DFT results

Al2GaInP4 [R3m, No. 160]; HSE12s; calculated minimum direct band gap: 2.252 eV
TlSbTeO6 [P312]; HSE06; calculated minimum direct band gap: 3.525 eV
gallium mononitride, +2.4% uniaxial strain along [11-20], other dimensions held; vdW-DF-C09; calculated minimum direct band gap: 1.696 eV [experiment: unstrained GaN (2H, P63mc): band gap 3.39 eV (direct)]
HgLiCsS2 [I-4m2, No. 119], on the lattice of CsLiHgSe2; mTASK; calculated minimum direct band gap: 2.363 eV
Cs2LiNaS2 [C2/m, No. 12]; B1WC; calculated minimum direct band gap: 3.060 eV
AlIn3SbPAs2 [Cm, No. 8]; HSE06; calculated minimum direct band gap: 0.464 eV; hole eff. mass (directional harmonic avg.): 0.122 m_0
BiTaLi2O6 [R3, No. 146]; rev-vdW-DF2; calculated minimum direct band gap: 1.635 eV
Pb3ZrTi2O9 [P4mm]; HSE06; calculated minimum direct band gap: 3.968 eV